Calculations on C2N2S2Se (Pnma) (at 1 GPa) with evGW0@PBEsol yield a computed band gap of 4.0 eV.
Calculations on cesium hexafluorotantalate(V) (#166) with r2SCAN meta-GGA yield a computed band gap of 6.9 eV.